First-principles data

monoclinic ordered MgGe$_{0.5}$Si$_{0.5}$N$_2$ (space group Pc), +2.4% uniaxial strain along [100]; PET-OMAD-S (machine-learned potential); E(ε) − E(0): 4.961 meV atom⁻¹; longitudinal stress in uniaxial tension (+) or compression (−): 5.994 GPa
Sn2GeSi (space group R3m), -1% uniaxial strain along [0001]; GFN1-xTB (tight binding); E(ε) − E(0): 0.727 meV atom⁻¹; longitudinal stress in uniaxial tension (+) or compression (−): -0.746 GPa